First-principles data

ZnMnSnO₄ in P4₁22 by DFT-r2SCAN => α_V/3 at 300 K (r2SCAN, full QHA) 6.9 ×10⁻⁶ K⁻¹, fraction of the positive contribution to thermal expansion canceled by modes with negative Grüneisen parameters at 300 K (r2SCAN) 4 %, adiabatic-to-isothermal elastic relaxation strength at 300 K with the r2SCAN meta-GGA 6.74 parts per thousand
perovskite YScO₃ by DFT-r2SCAN => α_V/3 at 300 K (r2SCAN, full QHA) 8.0 ×10⁻⁶ K⁻¹, fraction of the positive contribution to thermal expansion canceled by modes with negative Grüneisen parameters at 300 K (r2SCAN) 0.00 %
Ca₂Pd₂In in C2/c by DFT-r2SCAN => α_V/3 at 300 K (r2SCAN, full QHA) 15.8 ×10⁻⁶ K⁻¹, fraction of the positive contribution to thermal expansion canceled by modes with negative Grüneisen parameters at 300 K (r2SCAN) 0.00 %